Calculated properties

| Compound | System | Theory | Remark | Result |
|---|---|---|---|---|
| a-SiO2 with Si-CH3 species at an areal density of 4.1 nm⁻² | etch step (*O)2Si(CH3)2 + HF(g) + HF(g) → (*O)2SiF(CH3) + CH4(g) + HF(g) (HF replacing CH3, with a second HF as the proton's relay), Si center, neighbors before reaction O (1.64 Å), O (1.65 Å), C (1.84 Å) and C (1.85 Å), scission of the 1.85 Å bond, 1.45 nm² cell | transition-state theory on RPBE//r²SCAN+rVV10 | r2SCAN+rVV10 missed its lab check on barriers; may include the release of crowding strain; one patch of a glass that a learned potential made; one site of one small amorphous model | decadic logarithm of the barrier-crossing rate constant in s⁻¹ from the adsorbed state at 25 °C -24.4; decadic logarithm of the barrier-crossing rate constant in s⁻¹ from the adsorbed state at 250 °C -8.9; decadic logarithm of the barrier-crossing rate constant in s⁻¹ from the adsorbed state at 600 °C -0.8 |
| H-covered Si(100)-(2×1) at 1 ML (one H per dimer atom) | reaction Si-H* + AlCl3 → Si-AlCl2* + HCl (ligand exchange on a hydrogen-ended surface), A = 1.18 nm² per surface cell | transition-state theory on HSE06-D3(BJ)//r²SCAN+rVV10 | not checked against measurements; the products lie above the transition state | log k (base 10, s⁻¹) referenced to the adsorbed state, T = 400 °C 2.8 |
| H-covered Si(001)-2×1 | reaction Ge2H6(g) + H* → GeH3* + GeH4(g) (exchange with a surface group; the molecule's Ge atom gives one of its own H atoms to the leaving group, and takes the surface's) at a surface Ge atom next to Si, A = 2.36 nm² per surface cell | transition-state theory on r²SCAN+rVV10 | not checked against measurements | log k (base 10, s⁻¹) referenced to the adsorbed state, T = 800 °C 6.5 |